InSiS₃, two-dimensional (2D) nanosheet by GW (G0W0@r²SCAN) → theoretical electronic band gap 3.78 eV